## monoclinic NiMnP₂S₆ (C2, No. 5)
rev-vdW-DF2 results
volume: 19.0 Å³/atom

## VPBr, ultrathin sheet
DFT-LDA results
density of states within about 0.2 eV of the Fermi level: 1.031 states/eV per atom

## monoclinic SnHfSe₂Te₂ (Pm, No. 6)
r²SCAN+rVV10 results
volume: 29.7 Å³/atom

## SnVSe₄, ultrathin sheet, +1% in-plane uniaxial strain perpendicular to the shortest lattice vector
WC results
work function: 5.66 eV

## trigonal HfSn₂S₆ (P3̄m1, No. 164), under biaxial strain of -3% in the (0001) plane, other dimensions fixed
PBE+D3(BJ) results
mean electron effective mass: 0.47 m_e

## rhombohedral ordered Ge₀.₉Si₀.₁ (R3m, No. 160), under biaxial strain of +3% in the (101̄0) plane, other dimensions fixed
GFN1-xTB (tight binding) results
energy relative to the unstrained cell: 19.96 meV/atom
mean in-plane stress, positive in tension: 4.041 GPa

## rhombohedral HgPbSeTe (R3m, No. 160), external pressure of 1 GPa
r2SCAN meta-GGA results
volume: 28.4 Å³/atom

## monoclinic Ga₂AlYN₄ (Pm, No. 6)
PET-OMat-S+D3(BJ) (machine-learned potential) results
shear modulus (Hill average): 63.44 GPa
Young's modulus (Hill average): 167.1 GPa

## rhombohedral ordered Zn₀.₅Hg₀.₅S₀.₅Se₀.₅ (R3m, No. 160), biaxial ε∥ = -0.5%, (0001) plane
DFT (PBEsol) results
strain normal to the (0001) plane: 0.404 %

## hexagonal gallium(III) arsenide (P6₃mc, No. 186), at the lattice parameters of GaP
DFT (PBEsol) results
remark: doubtful
mean electronic relative permittivity: 11.54
experiment: unstrained GaAs (cubic, F-43m): electronic permittivity 10.89

## wurtzite cadmium selenide (P6₃mc, No. 186)
DFT (PBE) results
theoretical smallest direct gap: 0.529 eV
experiment: band gap 1.7 eV (300 K)

## HfZrO4 (Pc), +1.6% biaxial strain in the (001) plane
DFT (PBEsol) results
volume: 11.3 Å³/atom